Computed values

CH3CH(CH3)OH adsorbed on Ru(0001) with a precoverage of 5.9 CH3 nm⁻², surface cell area 1.02 nm² / r²SCAN+rVV10//rev-vdW-DF2 (remark: the same calculation in rev-vdW-DF2 missed its lab check on clean surfaces) / binding energy to the surface (negative if bound): -0.70 eV / adsorption energy relative to that on the clean surface (positive = destabilized): 0.40 eV